Computed values

1. (010) orthorhombic FeB4 surface, t_film = 13.2 Å: DFT-PBEsol mean density of states in a window of roughly ±0.2 eV centred on E_F 0.219 states/eV per atom, spin polarization around the Fermi energy -5.40 %
2. (11-20) hexagonal TaFeN2 surface (P-6m2, no. 187), t_film = 7.4 Å: DFT-PBE mean density of states in a window of roughly ±0.2 eV centred on E_F 0.557 states/eV per atom, spin polarization around the Fermi energy -23.58 %, maximum spin magnetic moment on a single atom 3.138 μB
3. TiNbSi4 (Amm2): DFT-PBEsol mean density of states in a window of roughly ±0.2 eV centred on E_F 0.417 states/eV per atom
4. (110) orthorhombic FeTaSc surface (Fmmm, no. 69), t_film = 4.5 Å: DFT-PBEsol (remark: doubtful) mean density of states in a window of roughly ±0.2 eV centred on E_F 1.147 states/eV per atom
5. AlInCu, (110) film, about 9 Å thick, with magnesium in place of the outermost indium: DFT (LDA) (remark: doubtful) mean density of states in a window of roughly ±0.2 eV centred on E_F 0.340 states/eV per atom
6. (101) L10 FeNi surface (P4/mmm, no. 123), t_film = 16.5 Å: DFT-PBE mean density of states in a window of roughly ±0.2 eV centred on E_F 0.776 states/eV per atom, spin polarization around the Fermi energy -55.84 %, maximum spin magnetic moment on a single atom 2.823 μB
7. CoCu (P2/m): DFT-PBE mean density of states in a window of roughly ±0.2 eV centred on E_F 0.866 states/eV per atom, spin polarization around the Fermi energy -61.11 %, maximum spin magnetic moment on a single atom 1.551 μB
8. CoRh, (001) film, t_film ≈ 8 Å, surface ∥ parent {10-11}_hex, Pt replacing the outermost Co: DFT (r2SCAN) mean density of states in a window of roughly ±0.2 eV centred on E_F 1.010 states/eV per atom, spin polarization around the Fermi energy -16.88 %, maximum spin magnetic moment on a single atom 2.245 μB
9. cubic AgAl3 (Pm-3m, no. 221): RPBE+D3 mean density of states in a window of roughly ±0.2 eV centred on E_F 0.346 states/eV per atom, average Fermi velocity 12.97 10⁵ m/s
10. (11-20) rhombohedral Ca2P surface (R-3m, no. 166), t_film = 10.4 Å: DFT (r2SCAN) mean density of states in a window of roughly ±0.2 eV centred on E_F 0.330 states/eV per atom
11. (10-10) rhombohedral NiCo surface (R-3m, no. 166), t_film = 4.9 Å: optB88-vdW mean density of states in a window of roughly ±0.2 eV centred on E_F 1.441 states/eV per atom, spin polarization around the Fermi energy -77.68 %, maximum spin magnetic moment on a single atom 1.879 μB
12. monoclinic CoNbTe2 (P2_1/c, no. 14), sheet, 1L: DFT-PBE mean density of states in a window of roughly ±0.2 eV centred on E_F 0.804 states/eV per atom